Calculated properties

thermal ALD of NiSi2 on Si-terminated NiSi2(111) from Ni(tmeda)Cl2, then SiCl4, then H2, doses: 10 Pa for 2 s then 100 Pa for 10 s then 100 Pa for 10 s, with 5 s purges, tmeda: tetramethylethylenediamine / a mean-field microkinetic model on optB88-vdW//rev-vdW-DF2 (worse than guessing on published processes) (remark: this model missed its lab check; growth from the precursor alone may be false; the model has no sink for the precursor's carbon, so any that stays limits growth; some by-products' volatility is assumed; saturation is unsure, as dense layers rebuild the surface; no growth of NiSi2; that may be false, as this functional puts deposition too far uphill) / net Ni GPC at 100 °C 0.00 atoms/nm² / net Si GPC at 100 °C 0.00 atoms/nm²
thermal ALD of Ni2Si on Ni-terminated δ-Ni2Si(100) (axes b < a < c) from Ni(tmeda)Cl2, then SiH3N(CH3)2, doses: 10 Pa for 2 s then 100 Pa for 10 s, with 5 s purges, tmeda: tetramethylethylenediamine / a mean-field microkinetic model on r2SCAN+rVV10//rev-vdW-DF2 (worse than guessing on published processes) (remark: this model missed its lab check; growth from the precursor alone may be false; the model has no sink for the precursor's carbon, so any that stays limits growth; some by-products' volatility is assumed; the precursor may be bound too weakly, as this method favours another spin; saturation is unsure, as dense layers rebuild the surface; unlimited, CVD-like growth from an endless supply of gas, off the film's composition, with solid C favoured; the amount may depend on the film's assumed reach) / net Ni GPC at 400 °C 47 atoms/nm² / net Si GPC at 400 °C 93 atoms/nm²
thermal ALD of NiSi on Ni/Si-terminated NiSi(111) from Ni(CH2CHCH2)Cp, then SiCl4, then H2, doses: 10 Pa for 2 s then 100 Pa for 10 s then 100 Pa for 10 s, with 5 s purges / a mean-field microkinetic model on optB88-vdW//rev-vdW-DF2 (worse than guessing on published processes) (remark: this model missed its lab check; the model has no sink for the precursor's carbon, so any that stays limits growth; no growth of NiSi, with solid C favoured; that may be false, as this functional puts deposition too far uphill; not yet steady) / net Ni GPC at 200 °C 0.0091 atoms/nm² / net Si GPC at 200 °C 0.00 atoms/nm² / net Ni GPC at 300 °C 0.010 atoms/nm² / net Si GPC at 300 °C 0.00 atoms/nm²